amorphous SiO2 with 4.1 OH/nm², functionalized by O-H* + MoCl5 → O-MoCl4* + HCl, reaction MoCl4* + H2 → MoHCl3* + HCl, cell footprint 1.45 nm², gas pressure set to 10 Pa by transition-state theory on optB88-vdW//r2SCAN+rVV10 (remark: not checked against measurements; from a constrained structure, not a true saddle; one patch of a glass that a learned potential made; the precursor's own reaction is doubtful; the slab has a lower form; with estimated vibrations) => log10 of the net rate per site in s⁻¹ at 150 °C, ignoring competing reactions -8.5, log10 of the net rate per site in s⁻¹ at 250 °C, ignoring competing reactions -6.0, log10 of the net rate per site in s⁻¹ at 350 °C, ignoring competing reactions -4.3, log10 of the net rate per site in s⁻¹ at 450 °C, ignoring competing reactions -3.1